Calculated properties

With ωB97X-D3(BJ), we obtain for gaseous Hf(MeCp)(NMe2)2 (name: bis(dimethylamido)(methylcyclopentadienyl)hafnium) a N-Hf-N bond angle of 113 °.